{"compound": "TaMnCo2", "space_group": "P4/mmm, tetragonal", "system": "all spins aligned parallel", "method": "MS-PBEl", "magnetic moment [μB per atom]": 0.5}
{"compound": "PbCdSnTe3", "space_group": "P3m1, trigonal", "system": "+3.6% (0001) biaxial strain", "method": "r²SCAN", "calculated band gap [eV]": 0.2}
{"compound": "ZnAc2O4", "space_group": "I4/mmm, tetragonal", "system": "+1% (001) biaxial strain", "method": "GGA-PBEsol", "hole mass (harmonic mean over directions) [m_e]": 0.689, "energy relative to the unstrained cell [meV/atom]": 2.007, "mean in-plane stress, positive in tension [GPa]": 2.317}
{"compound": "VW3S2Se6", "space_group": "P-6m2, hexagonal", "method": "HSE06+D3(BJ)", "magnetic moment [μB per atom]": 0.1}
{"compound": "zirconium triselenide (ZrSe3)", "system": "nanosheet, strained +2.4% along both in-plane axes", "method": "DFT-LDA", "electron affinity [eV]": 5.1}
{"compound": "Zn2GaSn", "space_group": "Pmma, orthorhombic", "method": "MACE-MPA-0 (machine-learned potential)", "volume [Å³ per atom]": 20}
{"compound": "Cs2CuH4", "space_group": "I4/mmm, tetragonal", "method": "DFT-LDA", "remark": "doubtful: the smearing may have much effect on the result", "magnetic moment [μB per atom]": 0.0}
{"compound": "Ta2NbGa2", "space_group": "P4/mbm, tetragonal", "method": "r²SCAN", "calculated band gap [eV]": 0.0}
{"compound": "Sr2SnS3", "space_group": "C2/c, monoclinic", "method": "GGA-PBEsol", "bulk modulus [GPa]": 51}
{"compound": "SnPb4Se5", "space_group": "R-3m, rhombohedral", "system": "under uniaxial strain of +2.4% in the [1-100] direction, other dimensions fixed", "method": "HSE", "calculated band gap [eV]": 0.5}
{"compound": "BaTaO3", "space_group": "P6_3/mmc, hexagonal", "method": "GGA-PBEsol", "density of states within about 0.4 eV of the Fermi level [states/eV per atom]": 0.208}
{"compound": "K2AgLaCl6", "space_group": "Fm-3m", "method": "DFT-LDA", "volume [Å³ per atom]": 30}
{"compound": "PbHg2MgTe4", "space_group": "R3m, rhombohedral", "method": "r²SCAN", "hole mass (harmonic mean over directions) [m_e]": 0.205}
{"compound": "lead zirconate (PbZrO3)", "space_group": "P2_1/m, monoclinic", "system": "ε_[010] = -1.2%, uniaxial", "method": "GGA-PBEsol", "energy relative to the unstrained cell [meV/atom]": 1.033, "uniaxial stress, positive in tension [GPa]": -1.831}
{"compound": "MgCd4S4Te", "space_group": "R3m, rhombohedral", "system": "under uniaxial strain of +2.4% in the [0001] direction, other dimensions fixed", "method": "HSE", "calculated band gap [eV]": 0.7}
{"compound": "Pt2NiAgGa4", "space_group": "Pm, monoclinic", "method": "GGA-PBEsol", "density [g/cm³]": 11.45, "mean distance to the nearest neighbour [Å]": 2.501, "lattice constant a [Å]": 5.430, "lattice constant b [Å]": 4.034, "lattice constant c [Å]": 5.533, "β of the conventional cell [°]": 90.61}
{"compound": "Y4Co2InGa3", "space_group": "Cm, monoclinic", "method": "r²SCAN", "density of states within about 0.2 eV of the Fermi level [states/eV per atom]": 0.780}
{"compound": "NiAl2S4", "space_group": "C2/m, monoclinic", "method": "HSE", "remark": "not the ground state; doubtful: it includes the strain energy of another functional's geometry", "formation energy [eV per atom]": -0.9}
{"compound": "Ga5BP4Sb2", "space_group": "Pmm2, orthorhombic", "method": "GGA-PBEsol", "formation energy [eV per atom]": -0.1}
{"compound": "Pd2In3Bi", "space_group": "Fmm2, orthorhombic", "method": "GGA-PBEsol", "density of states within about 0.2 eV of the Fermi level [states/eV per atom]": 0.377, "shear modulus (Hill average) [GPa]": 35.12, "Young's modulus (Hill average) [GPa]": 93.53, "Poisson's ratio (Hill average)": 0.332, "longitudinal speed of sound in a polycrystal [km/s]": 3.695, "transverse speed of sound in a polycrystal [km/s]": 1.855}
{"compound": "Fe2Sn", "space_group": "P63/mmc", "method": "BEEF-vdW", "density of states within about 0.2 eV of the Fermi level [states/eV per atom]": 0.936, "spin polarisation near the Fermi level [%]": -57.87, "largest spin moment on one atom [μB]": 2.517}
{"compound": "CrPd12", "space_group": "Im-3, cubic", "method": "optB86b-vdW", "remark": "not the ground state", "density of states within about 0.4 eV of the Fermi level [states/eV per atom]": 1.450, "spin polarisation near the Fermi level [%]": 21.75, "largest spin moment on one atom [μB]": 1.791}
{"compound": "Pd5Ag2Te", "space_group": "I4mm", "method": "r²SCAN", "density of states within about 0.2 eV of the Fermi level [states/eV per atom]": 0.400}
{"compound": "InSe", "space_group": "Pnnm", "method": "GGA-PBEsol", "onset of strong absorption (10 per μm) [eV]": 1.455, "reflectance at 589 nm [%]": 45.52, "refractive index at 589 nm": 4.657, "extinction coefficient at 589 nm": 1.479, "refractive index at 193 nm": 1.454, "extinction coefficient at 193 nm": 2.276}